Computed values

Task: estimate the SCAN+rVV10 result for Mg2LaAg2 [I4/mmm].
Answer: volume 23 Å³ per atom

Q: What does r²SCAN give for Sr6GeO8 [Fm-3m]?
A: The volume is 17 Å³ per atom.